Calculated properties

| formula | case | method | remark | result |
|---|---|---|---|---|
| near-interface N_O in an a-HfO2/a-InGaZn4O7 stack | at a depth of 0.8 Å in amorphous InGaZn4O7 from interface 2, with 1 Hf, 1 In and 2 Zn nearest neighbors | r2SCAN meta-GGA | one site in one model; a metastable level in HSE06; the glass itself may hold the carrier; includes a wider rearrangement of the stack; the same calculation in HSE06 missed its lab check | transition level above valence band of amorphous InGaZn4O7 (+1/0) 1.21 eV |
| C on O's site near the interface of amorphous Al2O3 on amorphous InGaZn4O7 | 6.6 Å into the amorphous InGaZn4O7 from interface 1 | r2SCAN meta-GGA | one site in one model; one charge is only metastable; the glass itself may hold the carrier; includes a wider rearrangement of the stack; an unsure charge correction; the same calculation in HSE06 missed its lab check | transition level above valence band of amorphous InGaZn4O7 (+4/+3) 2.01 eV; transition level above valence band of amorphous InGaZn4O7 (+4/+2) 1.35 eV |